First-principles data

Al11InP2Sb10 [Amm2] by N12-SX (remark: doubtful: it includes the strain energy of another functional's geometry) => energy of mixing from In6PSb5 and Al6PSb5 in the Pmm2 structure -0.448 meV/atom